DFT results

Task: estimate the CAM-B3LYP result for BiIPb<sub>2</sub> [R-3m] (remark: doubtful: it relaxed to a cell whose proportions differ from the given one's by over 8%).
Answer: calculated energy gap 1.2 eV